crystal & method & Ta-F distance (reacting bond in the first reactant) [Å] & Ta-F Mayer bond order (reacting bond in the first reactant) & Hirshfeld charge on the Ta in the first reactant [e] & Al-C distance (reacting bond in the second reactant) [Å] & Al-C Mayer bond order (reacting bond in the second reactant) & Hirshfeld charge on the Al in the second reactant [e] \\
\hline
ligand redistribution Ta(CH3)2F3(g) + Al(CH3)3(g) → Ta(CH3)3F2(g) + Al(CH3)2F(g) & ωB97X-D3(BJ) & 1.89 & 1.02 & 0.86 & 1.96 & 1.05 & 0.59 \\